Calculated properties

formula & space group & case & theory & result \\
\hline
gallium arsenide (GaAs) & #216 & under equibiaxial tensile strain in the (111) plane, relaxed along the normal & DFT-r2SCAN & out-of-plane strain at 12% biaxial strain -4.1 %; out-of-plane strain at 14% biaxial strain -4.8 %; out-of-plane strain at 16% biaxial strain -5.3 %; out-of-plane strain at 18% biaxial strain -5.8 %; out-of-plane strain at 20% biaxial strain -6.3 %; out-of-plane strain at 22% biaxial strain -6.7 % \\
silicon (Si) & #227 & ordered alloy with Bi on 1 of 16 Si sites, neutral Si$_{15}$Bi supercell, space group F$\bar{4}$3m, (111)[11$\bar{2}$] shear, all other stress components relaxed & DFT-r2SCAN & relative change in shear-plane spacing at 1.4% shear strain 0.0 %; relative change in shear-plane spacing at 3.5% shear strain 0.1 %; relative change in shear-plane spacing at 7% shear strain 0.3 %; relative change in shear-plane spacing at 10.5% shear strain 0.6 %; relative change in shear-plane spacing at 14% shear strain 0.7 %; relative change in shear-plane spacing at 17.5% shear strain 0.8 % \\